Calculated properties

rev-vdW-DF2 predicts that Pt9CuZn2 (P4/mmm) (remark: doubtful: it includes the strain energy of another functional's geometry) has a formation energy of -0.24 eV atom⁻¹.
SevenNet-0 (machine-learned potential) predicts that VFe2C (vanadium iron carbide) (Pna21) has a formation energy of -0.23 eV atom⁻¹.
DFT (r2SCAN) gives Ba1 Br1 P1 Sr1 (R3m) a formation energy of -1.88 eV atom⁻¹.
PET-MAD-S 1.6 (machine-learned potential) predicts that RbGaPH (P3m1) has a formation energy of -0.47 eV atom⁻¹.
hybrid DFT (HSE06) gives La6CN2 (P-1) (remark: doubtful: it includes the strain energy of another functional's geometry) a formation energy of -0.66 eV atom⁻¹.
DFT (r2SCAN) gives Cd4HgTeSSe3 (Pm) a formation energy of -0.60 eV atom⁻¹.
rev-vdW-DF2 gives a nanosheet of As1 P5 (Cm) (1L) a formation energy of 0.15 eV atom⁻¹.
r²SCAN+SOC predicts that Sc2CuSe (scandium copper selenide) (Cmcm) (remark: doubtful: it includes the strain energy of another functional's geometry) has a formation energy of -1.05 eV atom⁻¹.
DFT-LDA predicts that Cs2 H6 Si1 (P-3m1) (remark: doubtful: it includes the strain energy of another functional's geometry) has a formation energy of -0.32 eV atom⁻¹.
SCAN+rVV10 gives Na2Li2SrP2 (sodium lithium strontium phosphide) (R-3m) (remark: doubtful: it includes the strain energy of another functional's geometry) a formation energy of -0.83 eV atom⁻¹.
PET-OMat-S (machine-learned potential) gives As8 Ge1 Hg2 Mg2 Pb3 (C2) a formation energy of -0.02 eV atom⁻¹.
BEEF-vdW gives Cs4CrTe4 (cesium chromium telluride) (I-42m) (remark: doubtful: it includes the strain energy of another functional's geometry) a formation energy of -0.82 eV atom⁻¹.